DFT results

Cs2InTlH6 [No. 225] was studied in DFT (PBEsol), where its theoretical bandgap equals 0.00 eV.

CdZn3S4 [P3m1] (+0.8% uniaxial strain along [0001]) was studied in DFT (PBE), where its average strain perpendicular to the loading direction equals -0.218 %.

Within PW91, Ca3ZrCAs2 [No. 187] is found to have a theoretical bandgap of 0.00 eV.

W3Mn3Pt2 [P-6m2] (+1.5% biaxial strain in the (11-20) plane) was studied in LAK, where its theoretical bandgap equals 0.00 eV.